Crystal & Space group & System & Method & Result \\
\hline
Si2CN4 & Aea2 & Ag on Si's site & DD-RSH-CAM & shortest Ag–N separation, defect charge -1 2.05 Å; Ag off-site displacement, q = -1 0.70 Å; shortest Ag–N separation, defect charge -2 2.03 Å; Ag off-site displacement, q = -2 0.62 Å; shortest Ag–N separation, defect charge -3 2.20 Å; Ag off-site displacement, q = -3 0.75 Å \\
Al$_{7}$BN$_{8}$ & #8 & silver dopant on an aluminum site, ordered alloy, Wyckoff position 4b, coordinated by 4 N at an average distance of 1.90 Å & r2SCAN & shortest Ag–N separation, defect charge -2 2.17 Å; Ag off-site displacement, q = -2 0.30 Å \\